Calculated properties

* C₁₆H₁₅AgN₄O₃S (space group P-1): r2SCAN+rVV10 nearest neighbours (C–H) 1.08 Å, nearest neighbours (C–N) 1.35 Å, nearest neighbours (C–C) 1.37 Å, nearest neighbours (O–S) 1.46 Å, nearest neighbours (Ag–N) 2.17 Å
* Ga₂Ni₆Dy₃ (space group Im-3m): r²SCAN nearest neighbours (Ni–Ga) 2.45 Å, nearest neighbours (Dy–Ni) 2.74 Å